DFT results

* RhMn₃ (space group Pm3̄m): DFT-PBEsol lattice parameter along the a axis 3.552 Å, ρ 9.920 g cm⁻³, avg. NN distance rNN 2.512 Å, minimum nearest-neighbour distance 2.512 Å
* CoGe₂ (cobalt digermanide) (space group C2/m), (100) surface, 3.6-Å-thick slab: HISS (remark: doubtful) workfunction 4.0 eV
* half-Heusler IrTaGe: DFT-PBEsol effective mass of electrons 0.26 m_e
* LiCd3Ti4Al4Ga4 (space group Fmm2): r2SCAN+SOC (remark: doubtful: it includes the strain energy of another functional's geometry) ΔE_mix vs. Pmm2 CdTiAlGa and Pmm2 LiTiAlGa 2.905 meV/atom
* Rb₂SiH₅F (space group I4mm), (100) surface, 11.4-Å-thick slab: HLE17 calculated band gap 4.3 eV
* AlY₄Se₂ (space group Cmcm): DFT-PBEsol (remark: without LO-TO splitting) highest-frequency Γ mode without LO–TO splitting 258 cm^-1
* δ-Pd2Al3 (space group P-3m1), Zr substituting for Al (6-fold site), 11.1% Zr: DFT-r2SCAN DOS within ~0.4 eV of EF 0.307 states/eV per atom
* Cs2CaI4 (space group I4/mmm), (100) surface, 15.1 Å film: DFT-HSE06 ionisation energy 6.1 eV
* CoSb2O3Br2 (space group P-1), sheet, 2 layers: HISS (remark: not the ground state) electron affinity (EA) 3.4 eV
* Al₂RhZr (space group P4/mmm), Sn-on-Al substitution, substitution level 1/16: DFT-r2SCAN DOS within ~0.4 eV of EF 0.528 states/eV per atom
* orthorhombic perovskite lutetium cobaltite, (100) surface, 8.1-Å-thick slab: DFT-HSE06 calculated smallest valence-to-conduction band gap at the same k-point 2.704 eV
* AuPd₈ (space group I4/mmm), (100) surface, 16.5-Å-thick slab: SG4 (remark: doubtful: it includes the strain energy of another functional's geometry) surface energy γ 1.9 J/m2
* RuY₃Ba (space group P6₃/mmc), (101̄0) surface, 20.2-Å-thick slab: PET-OMAD-S (machine-learned potential) surface energy γ 0.4 J/m2
* AuK₅P₂ (space group P6₃/mmc), Cs-on-K substitution (next to 7 K and 4 P), substitution level 1/30: WC (remark: doubtful: it includes the strain energy of another functional's geometry) substitutional energy -0.1 eV
* SiBiTe₃, neutral Te antisite on the Bi site in a sheet, vs. pure elements, 30 atoms/cell: optB86b-vdW (remark: doubtful: it includes the strain energy of another functional's geometry) formation energy E_f 1.6 eV
* LaNiCuSi2, (100) film, about 8 Å thick (on the ordered crystal's own axes), with Zn for the outermost Cu: DFT-HSE06 DOS within ~0.2 eV of EF 0.367 states/eV per atom
* Cs4In2SeCl9 (space group Cm), far pair: DFT-HSE06 calculated E_gap (HOMO-LUMO) 1.576 eV, total magnetic moment per cell 2 Bohr magnetons, maximum local spin moment 0.647 Bohr magnetons
* Ga₄RhLaSiGe (space group P4mm): BEEF-vdW calculated band gap 0.0 eV
* TiAu4 (space group I4/m): MS-B86bl DOS within ~0.2 eV of EF 0.608 states/eV per atom
* CaSrS₄ (space group P4/nbm): DFT-r2SCAN atomic volume 22 Å³/atom
* LaMo11Ir4 (space group Immm), close pair: DFT-HSE06 (remark: doubtful: it includes the strain energy of another functional's geometry) E_int of the pair (< 0 for attraction) -0.679 eV
* CrCo5As (space group P4/mmm), neutral Cr-on-As antisite, 28-atom cell, from the pure elements: DFT-r2SCAN (remark: doubtful) formation energy E_f 2.6 eV
* Al₃Ta₂ (space group Fdd2), (100) surface, 9.1-Å-thick slab: r2SCAN+SOC (remark: doubtful: it includes the strain energy of another functional's geometry) surface energy γ 1.8 J/m2
* TaMo6 (space group R-3), (11-20) surface, 5.9 Å film: EAM (force field) surface energy γ 2.4 J/m2